| Crystal | Case | Theory | Remark | Manganese-55 hyperfine tensor eigenvalue closest to zero [MHz] | Intermediate-magnitude principal value of the ⁵⁵Mn hyperfine tensor [MHz] | Largest-magnitude principal value of the ⁵⁵Mn hyperfine tensor [MHz] | Core-polarization contribution to the ⁵⁵Mn isotropic hyperfine constant [MHz] |
|---|---|---|---|---|---|---|---|
| wurtzite gallium mononitride | O_{N}–Mn_{Ga} pair, charge 0, spin 5/2, about Cs symmetry, nucleus: Mn with 3 N at 2.05 Å and 1 O at 2.16 Å, part of the defect and with the most spin | hybrid DFT (HSE06) | transition-metal guests' couplings missed their lab check; the orbital term is left out, and may be large | -97.6 | -97.8 | -105 | -226 |
| rutile titanium(IV) oxide | Mn_{Ti} center, charge +1, spin 2, about C1 symmetry, nucleus: Mn with 6 O at 1.86 to 1.96 Å, part of the defect and with the most spin | hybrid DFT (HSE06) | transition-metal guests' couplings missed their lab check; a lower, rearranged state exists; the orbital term is left out, and may be large | -98.1 | -104 | -107 | -185 |